First-principles data

We ran r2SCAN shifted to the HSE06 gap on Ga₄Bi₂O₉ in Pbam and found that its onset of direct absorption at 1 per μm is 4.51 eV, its theoretical onset above band gap is 0.26 eV, its onset of direct absorption at 10 per μm is 5.06 eV, its direct absorption at 589 nm is 0.00 per μm and its efficiency of an ideal solar cell 0.5 μm thick by direct absorption is 0.0 %.
When Sr4OBr6 in P63mc is calculated with r2SCAN+rVV10 shifted to the HSE06 gap, the onset of direct absorption at 1 per μm is 5.80 eV, the theoretical onset above band gap is 0.07 eV, the onset of direct absorption at 10 per μm is 6.52 eV, the direct absorption at 589 nm is 0.00 per μm and the efficiency of an ideal solar cell 0.5 μm thick by direct absorption is 0.0 %.
We ran r2SCAN+rVV10 shifted to the HSE06 gap on CdAgCsCl₄ in P2₁/m and found that its onset of direct absorption at 1 per μm is 4.51 eV, its theoretical onset above band gap is 0.67 eV, its onset of direct absorption at 10 per μm is 5.58 eV, its direct absorption at 589 nm is 0.00 per μm and its efficiency of an ideal solar cell 0.5 μm thick by direct absorption is 0.0 %.
We ran r2SCAN+rVV10 shifted to the HSE06 gap on C₁₃H₉N₃O₂ in P2₁ and found that its onset of direct absorption at 1 per μm is 2.86 eV, its theoretical onset above band gap is 0.12 eV, its onset of direct absorption at 10 per μm is 3.14 eV, its direct absorption at 589 nm is 0.00 per μm and its efficiency of an ideal solar cell 0.5 μm thick by direct absorption is 5.7 %.
We ran r2SCAN+U shifted to the HSE06 gap on AgCuFeF6 in C2/c and found that its onset of direct absorption at 1 per μm is 3.14 eV, its theoretical onset above band gap is 0.00 eV, its onset of direct absorption at 10 per μm is 3.24 eV, its direct absorption at 589 nm is 0.00 per μm and its efficiency of an ideal solar cell 0.5 μm thick by direct absorption is 2.9 %.
When PbHfAs₂O₈ in C2/m is calculated with r2SCAN shifted to the HSE06 gap, the onset of direct absorption at 1 per μm is 5.61 eV, the theoretical onset above band gap is 0.29 eV, the onset of direct absorption at 10 per μm is 5.86 eV, the direct absorption at 589 nm is 0.00 per μm and the efficiency of an ideal solar cell 0.5 μm thick by direct absorption is 0.0 %.
We ran r2SCAN+U shifted to the HSE06 gap on Cr2V4O13 in P21/c and found that its onset of direct absorption at 1 per μm is 3.47 eV, its theoretical onset above band gap is 0.06 eV, its onset of direct absorption at 10 per μm is 3.79 eV, its direct absorption at 589 nm is 0.00 per μm and its efficiency of an ideal solar cell 0.5 μm thick by direct absorption is 1.3 %.
We ran r2SCAN+rVV10 shifted to the HSE06 gap on C₁₇H₂₀O in Cc and found that its onset of direct absorption at 1 per μm is 4.56 eV, its theoretical onset above band gap is 0.05 eV, its onset of direct absorption at 10 per μm is 5.60 eV, its direct absorption at 589 nm is 0.00 per μm and its efficiency of an ideal solar cell 0.5 μm thick by direct absorption is 0.0 %.
We ran r2SCAN+U shifted to the HSE06 gap on InVP₂O₈ in C2/m and found that its onset of direct absorption at 1 per μm is 4.92 eV, its theoretical onset above band gap is 1.46 eV, its onset of direct absorption at 10 per μm is 5.29 eV, its direct absorption at 589 nm is 0.00 per μm and its efficiency of an ideal solar cell 0.5 μm thick by direct absorption is 0.2 %.
We ran r2SCAN+U shifted to the HSE06 gap on CoTa₃P₆O₂₄ in P1 and found that its onset of direct absorption at 1 per μm is 3.36 eV, its theoretical onset above band gap is 0.02 eV, its onset of direct absorption at 10 per μm is 3.93 eV, its direct absorption at 589 nm is 0.00 per μm and its efficiency of an ideal solar cell 0.5 μm thick by direct absorption is 1.8 %.
We ran r2SCAN shifted to the HSE06 gap on TiZnCsOF₅ in Imma and found that its onset of direct absorption at 1 per μm is 4.93 eV, its theoretical onset above band gap is 0.00 eV, its onset of direct absorption at 10 per μm is 5.03 eV, its direct absorption at 589 nm is 0.00 per μm and its efficiency of an ideal solar cell 0.5 μm thick by direct absorption is 0.0 %.
When AuCs₂Br in P4/mmm is calculated with r2SCAN shifted to the HSE06 gap + SOC, the onset of direct absorption at 1 per μm is 2.89 eV, the theoretical onset above band gap is 0.26 eV, the onset of direct absorption at 10 per μm is 3.23 eV, the direct absorption at 589 nm is 0.00 per μm and the efficiency of an ideal solar cell 0.5 μm thick by direct absorption is 5.3 %.
We ran r2SCAN+U shifted to the HSE06 gap on MoCsF₅ in C2/c and found that its onset of direct absorption at 1 per μm is 4.61 eV, its theoretical onset above band gap is 1.82 eV, its onset of direct absorption at 10 per μm is 4.65 eV, its direct absorption at 589 nm is 0.00 per μm and its efficiency of an ideal solar cell 0.5 μm thick by direct absorption is 0.2 %.
We ran r2SCAN+rVV10 shifted to the HSE06 gap on C₅H₆N₁₀O in P1̄ and found that its onset of direct absorption at 1 per μm is 3.26 eV, its theoretical onset above band gap is 0.01 eV, its onset of direct absorption at 10 per μm is 3.34 eV, its direct absorption at 589 nm is 0.00 per μm and its efficiency of an ideal solar cell 0.5 μm thick by direct absorption is 2.1 %.
When YBaRbCl₆ in P3̄1c is calculated with r2SCAN+rVV10 shifted to the HSE06 gap, the onset of direct absorption at 1 per μm is 6.78 eV, the theoretical onset above band gap is 0.13 eV, the onset of direct absorption at 10 per μm is 6.85 eV, the direct absorption at 589 nm is 0.00 per μm and the efficiency of an ideal solar cell 0.5 μm thick by direct absorption is 0.0 %.
We ran r2SCAN+rVV10 shifted to the HSE06 gap on C26H24Cl2CoN4O8 in P-1 and found that its onset of direct absorption at 1 per μm is 3.47 eV, its theoretical onset above band gap is 0.02 eV, its onset of direct absorption at 10 per μm is 5.76 eV, its direct absorption at 589 nm is 0.00 per μm and its efficiency of an ideal solar cell 0.5 μm thick by direct absorption is 1.3 %.
When Rb2KGa3F12 in R-3m is calculated with r2SCAN shifted to the HSE06 gap, the onset of direct absorption at 1 per μm is 8.10 eV, the theoretical onset above band gap is 0.09 eV, the onset of direct absorption at 10 per μm is 9.02 eV, the direct absorption at 589 nm is 0.00 per μm and the efficiency of an ideal solar cell 0.5 μm thick by direct absorption is 0.0 %.
We ran r2SCAN shifted to the HSE06 gap on 2H-aluminum monophosphide and found that its onset of direct absorption at 1 per μm is 3.92 eV, its theoretical onset above band gap is 1.25 eV, its onset of direct absorption at 10 per μm is 4.10 eV, its direct absorption at 589 nm is 0.00 per μm and its efficiency of an ideal solar cell 0.5 μm thick by direct absorption is 0.2 %.
We ran r2SCAN shifted to the HSE06 gap + SOC on FrSbF6 in R-3 and found that its onset of direct absorption at 1 per μm is 7.53 eV, its theoretical onset above band gap is 0.24 eV, its onset of direct absorption at 10 per μm is 8.12 eV, its direct absorption at 589 nm is 0.00 per μm and its efficiency of an ideal solar cell 0.5 μm thick by direct absorption is 0.0 %.
We ran r2SCAN+rVV10 shifted to the HSE06 gap on gamma-selenious anhydride and found that its onset of direct absorption at 1 per μm is 5.45 eV, its theoretical onset above band gap is 0.33 eV, its onset of direct absorption at 10 per μm is 5.54 eV, its direct absorption at 589 nm is 0.00 per μm and its efficiency of an ideal solar cell 0.5 μm thick by direct absorption is 0.0 %.
When lead uranate (PbUO₄) in C2/c is calculated with r2SCAN shifted to the HSE06 gap + SOC, the onset of direct absorption at 1 per μm is 3.43 eV, the theoretical onset above band gap is 0.09 eV, the onset of direct absorption at 10 per μm is 4.11 eV, the direct absorption at 589 nm is 0.00 per μm and the efficiency of an ideal solar cell 0.5 μm thick by direct absorption is 1.6 %.
When YBaGe₄N₇ in P6₃mc is calculated with r2SCAN shifted to the HSE06 gap, the onset of direct absorption at 1 per μm is 3.28 eV, the theoretical onset above band gap is 0.45 eV, the onset of direct absorption at 10 per μm is 4.84 eV, the direct absorption at 589 nm is 0.00 per μm and the efficiency of an ideal solar cell 0.5 μm thick by direct absorption is 2.0 %.
When Fe₂MgBa₂B₂P₄O₁₈ in P1 is calculated with r2SCAN+U shifted to the HSE06 gap, the onset of direct absorption at 1 per μm is 5.62 eV, the theoretical onset above band gap is 1.98 eV, the onset of direct absorption at 10 per μm is 6.48 eV, the direct absorption at 589 nm is 0.00 per μm and the efficiency of an ideal solar cell 0.5 μm thick by direct absorption is 0.0 %.
When CsCr(NH3)6(ClO4)2Cl2 in R-3 is calculated with r2SCAN+U+rVV10 shifted to the HSE06 gap, the onset of direct absorption at 1 per μm is 6.40 eV, the theoretical onset above band gap is 0.26 eV, the onset of direct absorption at 10 per μm is 7.86 eV, the direct absorption at 589 nm is 0.00 per μm and the efficiency of an ideal solar cell 0.5 μm thick by direct absorption is 0.0 %.
When C₄H₁₄CuK₂N₆O₈ in P2₁/c is calculated with r2SCAN+rVV10 shifted to the HSE06 gap, the onset of direct absorption at 1 per μm is 5.90 eV, the theoretical onset above band gap is 1.64 eV, the onset of direct absorption at 10 per μm is 6.25 eV, the direct absorption at 589 nm is 0.00 per μm and the efficiency of an ideal solar cell 0.5 μm thick by direct absorption is 0.0 %.
When C₁₂H₁₆O₆ in P1̄ is calculated with r2SCAN+rVV10 shifted to the HSE06 gap, the onset of direct absorption at 1 per μm is 6.71 eV, the theoretical onset above band gap is 0.08 eV, the onset of direct absorption at 10 per μm is 7.71 eV, the direct absorption at 589 nm is 0.00 per μm and the efficiency of an ideal solar cell 0.5 μm thick by direct absorption is 0.0 %.
We ran r2SCAN shifted to the HSE06 gap + SOC on PbCa₂Rb₃Br₉ in P3̄m1 and found that its onset of direct absorption at 1 per μm is 4.16 eV, its theoretical onset above band gap is 0.14 eV, its onset of direct absorption at 10 per μm is 4.22 eV, its direct absorption at 589 nm is 0.00 per μm and its efficiency of an ideal solar cell 0.5 μm thick by direct absorption is 0.0 %.
We ran r2SCAN shifted to the HSE06 gap on NaZn₃H₂As₃O₁₂ in C2/c and found that its onset of direct absorption at 1 per μm is 5.18 eV, its theoretical onset above band gap is 0.56 eV, its onset of direct absorption at 10 per μm is 6.10 eV, its direct absorption at 589 nm is 0.00 per μm and its efficiency of an ideal solar cell 0.5 μm thick by direct absorption is 0.0 %.
We ran r2SCAN+rVV10 shifted to the HSE06 gap on HoNaCl₄ in P2/c (remark: 4f levels left out) and found that its onset of direct absorption at 1 per μm is 6.35 eV, its theoretical onset above band gap is 0.16 eV, its onset of direct absorption at 10 per μm is 6.62 eV, its direct absorption at 589 nm is 0.00 per μm and its efficiency of an ideal solar cell 0.5 μm thick by direct absorption is 0.0 %.
We ran r2SCAN+rVV10 shifted to the HSE06 gap on NaNpSn2Cl8 in P-1 and found that its onset of direct absorption at 1 per μm is 3.69 eV, its theoretical onset above band gap is 0.48 eV, its onset of direct absorption at 10 per μm is 5.37 eV, its direct absorption at 589 nm is 0.00 per μm and its efficiency of an ideal solar cell 0.5 μm thick by direct absorption is 0.8 %.
When Cs5Rb3F8 in R-3m is calculated with r2SCAN shifted to the HSE06 gap, the onset of direct absorption at 1 per μm is 7.65 eV, the theoretical onset above band gap is 0.38 eV, the onset of direct absorption at 10 per μm is 8.41 eV, the direct absorption at 589 nm is 0.00 per μm and the efficiency of an ideal solar cell 0.5 μm thick by direct absorption is 0.0 %.
We ran r2SCAN shifted to the HSE06 gap on ThCrSrN₄ in P2₁/m and found that its onset of direct absorption at 1 per μm is 2.94 eV, its theoretical onset above band gap is 0.23 eV, its onset of direct absorption at 10 per μm is 3.14 eV, its direct absorption at 589 nm is 0.00 per μm and its efficiency of an ideal solar cell 0.5 μm thick by direct absorption is 4.8 %.